{"compound": "bare copper(111) versus amorphous SiO2, OH coverage 4.1 nm⁻²", "system": "initial uptake of TaCl5 after the inhibitor aniline (100 Pa; a full layer wherever it stays), precursor partial pressure 10 Pa", "method": "transition-state theory on rev-vdW-DF2//r2SCAN+rVV10 (no better than guessing on published processes)", "remark": "this method missed its lab check on sticking probabilities; first steps on ideal surfaces, not a film's selectivity; one patch of a glass that a learned potential made; the limits are for a further step that takes 1 s or no time; the slab has a lower form; this approach missed its lab check on selectivity", "lower limit of log10 of the uptake-rate ratio Cu(111)/SiO2 at 250 °C": -4.6, "lower limit of log10 of the uptake-rate ratio Cu(111)/SiO2 at 400 °C": -6.9, "lower limit of log10 of the uptake-rate ratio Cu(111)/SiO2 at 550 °C": -8.2, "maximum log10 ratio of uptake rates, Cu(111) over SiO2, at 250 °C (upper bound)": 0.4, "maximum log10 ratio of uptake rates, Cu(111) over SiO2, at 400 °C (upper bound)": 0.7, "maximum log10 ratio of uptake rates, Cu(111) over SiO2, at 550 °C (upper bound)": 0.7}